Within DFT (PBEsol), LiSrCo4P4 in P4/mmm is found to have a lowest optical vibration at Γ of 76 cm⁻¹, a highest vibration at Γ, without the longitudinal shift of 485 cm⁻¹ and a root-mean-square frequency of the vibrations of 284 cm⁻¹.